[HSE06] orthorhombic vanadium(III) oxide(0 1 1) slab (Iba2, No. 45), top layer O, then VO, O and 2 V, from the bulk band edges: VBM depth below vacuum = 5.1 eV
[r2SCAN] monoclinic Fe₂LiN₃Sr₂(1 1 0) slab (C2/c, No. 15), top layer half a layer of N, then LiSrFe: E_surf = 1.1 J/m^2
[r²SCAN with HSE06 band edges] orthorhombic Bi₂O₇Sr₂ (Imma, No. 74), point defect Bi_Sr, site 4a at 0 0 0, in equilibrium with the phases into which the crystal would decompose (remark: further charges may be stable): formation energy at the VBM for charge state +1 = -1.56 eV, formation energy at the VBM for charge state 0 = 0.10 eV
[r²SCAN with HSE06 band edges] majindeite (Mg₂Mo₃O₈), point defect Mg_Mo, in the growth that favours it most (remark: further charges may be stable): formation energy at the VBM for charge state 0 = 1.39 eV
[r2SCAN] orthorhombic AgAuBa₄O₆ (Cmcm, No. 63), excess electron self-trapped as a small polaron: E_ST = 0.78 eV, level depth from the CBM (E_CBM − E) = 1.73 eV, lattice distortion energy = 0.95 eV, barrier height for site-to-site hopping = 0.40 eV
[HSE06] Y6TeO12 (R-3), (21-34) surface, ending in Y2O3 over Y2TeO6, from the bulk band edges: VBM depth below vacuum = 6.4 eV
[r2SCAN] ThCr2Si2-type Co₂Si₂Sr(1 0 3) slab, top layer Co, then Si: E_surf = 1.4 J/m^2
[r²SCAN+rVV10] monoclinic Hg₂Te₃Zn (Cc, No. 9), small hole polaron (remark: no self-trapped carrier was found): E_ST = 0.00 eV
[r²SCAN with HSE06 band edges] GaAlP2 (R3m), interstitial Al (remark: further charges may be stable): zero-phonon line energy E_ZPL for capture of an electron by the defect with charge +3 = 1.26 eV, lattice reorganization energy λ (e⁻ capture, initial q = +3) = 0.08 eV, PL peak position for radiative electron capture by the +3 charge state = 1.19 eV, emission bandwidth at 300 K for electron capture by a center of charge +3 = 0.15 eV
[PBE0] quartz (silica) (P3₂21, No. 154), (As_Si–Mg_Si) defect complex (remark: the host may rearrange around As_Si–Mg_Si(+1); the host may rearrange around Mg_Si(0)): E_bind (energy released on pairing) for As_Si⁺¹ + Mg_Si⁰ → (As_Si–Mg_Si)⁺¹ = 1.00 eV
[r²SCAN with HSE06 band edges] monoclinic Ba₂BiO₆Sb, point defect V_Bi, in the growth that favours it most: formation energy at the VBM for charge state -3 = 3.75 eV
[HSE06] chalcopyrite ZnSiP2 (I-42d), (110) surface, ending in ZnSiP2 over ZnSiP2, from the bulk band edges: VBM depth below vacuum = 5.9 eV
[r²SCAN+rVV10] K3DyAs2S8 (C2/c), (010) surface, ending in K (out of KS2) over half a plane of K, 2 S (out of KS2) and 2 As (remark: 4f levels left out): isotropic surface stress f (tensile positive) = 0.2 N/m
[r2SCAN] monoclinic B₂MgO₁₆S₄(2 0 1̄) slab (C2/c, No. 15), top layer 2 O, then O, from the bulk band edges: VBM depth below vacuum = 10.1 eV
[r2SCAN] hexagonal BaLaPd₄Sn₂(101̄0) slab (P6̄m2, No. 187), top layer half a layer of BaPd₂, then LaPd₂ and, on the other side, top layer half a layer of BaPd₂, then 2 Sn: mean surface energy γ = 1.05 J/m^2, average of the principal surface stresses (mean of both faces, tension positive) = 0.6 N/m
[r²SCAN+rVV10] rhombohedral Pt₃S₈Te (R3̄m, No. 166): monolayer ionization energy = 5.36 eV, electron affinity (EA) of a single layer = 4.75 eV, monolayer thickness between outermost atomic centers = 2.76 angstrom, layer strain upon isolation from the bulk = -0.2 %, interlayer d-spacing of the bulk = 5.72 angstrom, min. interlayer contact length = 3.51 angstrom